First-principles data

## gas-phase formation of Ni(CH3S)Cl and HCl from NiCl2 and CH3SH by protonolysis
collision-limit rate theory on PW6B95-D3(BJ)//ωB97X-D3(BJ) results
remark: the same calculation in ωB97M-V missed its lab check on rates; no saddle was found, and the real rate may be far lower
log10 of the upper-bound bimolecular rate constant in cm³/(molecule·s) at 100 °C (high-pressure limit): -13.4
log10 of the upper-bound bimolecular rate constant in cm³/(molecule·s) at 200 °C (high-pressure limit): -12.4
log10 of the upper-bound bimolecular rate constant in cm³/(molecule·s) at 300 °C (high-pressure limit): -11.8
log10 of the upper-bound bimolecular rate constant in cm³/(molecule·s) at 400 °C (high-pressure limit): -11.4

## gas-phase abstraction reaction of NiCl2 with SiCl3 to give NiCl and SiCl4
collision theory for hard spheres 5 Å across results
remark: not checked against measurements; no saddle was found, and the real rate may be far lower
log10 of the upper-bound bimolecular rate constant in cm³/(molecule·s) at 100 °C (high-pressure limit): -9.6
log10 of the upper-bound bimolecular rate constant in cm³/(molecule·s) at 200 °C (high-pressure limit): -9.5
log10 of the upper-bound bimolecular rate constant in cm³/(molecule·s) at 300 °C (high-pressure limit): -9.5
log10 of the upper-bound bimolecular rate constant in cm³/(molecule·s) at 400 °C (high-pressure limit): -9.4